{"compound": "elementary step SiH₃N(CH₃)₂* + * → N(CH₃)₂* + SiH₃* on Mo(111)", "method": "RPBE//rev-vdW-DF2", "remark": "it probably has a faster way to split; no saddle was found on the path", "barrier along the proposed path, relative to the adsorbed reactant [eV]": 0.52, "E_a,app along the proposed path (gas-phase reactant as reference) [eV]": -0.65}
{"compound": "elementary step *SiH₃Cl → *SiH₂Cl + *H on Si-terminated C54-TiSi₂(111) in the presence of 3.7 preadsorbed N(CH₃)₂ per nm²", "system": "1.36 nm² cell", "method": "r2SCAN+rVV10//rev-vdW-DF2", "remark": "the same calculation in rev-vdW-DF2 missed its lab check on clean surfaces' barriers; an adsorbed state may be short-lived; it may split as it lands; no saddle, as the path falls straight to the products", "barrier along the proposed path, relative to the adsorbed reactant [eV]": 0.07}
{"compound": "reaction Ru(acac)3* → Ru(acac)2* + acac* on Al-terminated RuAl(100) precovered with 1.9 CH3CH(CH2)CH3 per nm²", "system": "1.61 nm² cell, acac: acetylacetonate", "method": "r2SCAN+rVV10//rev-vdW-DF2", "remark": "the same calculation in rev-vdW-DF2 missed its lab check on clean surfaces' barriers; a lower path may have been missed; no saddle, and the path may rise further", "barrier along the proposed path, relative to the adsorbed reactant [eV]": 0.70}
{"compound": "reaction Si₂H₆* → SiH₃SiH₂* + H* on Rh(111) precovered with 1.3 hfac per nm²", "system": "1.57 nm² cell, hfac: hexafluoroacetylacetonate", "method": "RPBE//rev-vdW-DF2", "remark": "it may split as it lands; no saddle was found on the path; further bonds break past the saddle; the reactant is unbound in this method, so this means little; the top lies below the separated reactants or products", "barrier along the proposed path, relative to the adsorbed reactant [eV]": -0.01}